When Mg2Pb3Se5 (I4/mmm, no. 139) is calculated with optB88-vdW, the mean electron mass is 0.20 electron masses.
We ran GGA-PBEsol on γ-TaNO (+0.8% [001] uniaxial strain) and found that its mean electron mass is 1.12 electron masses.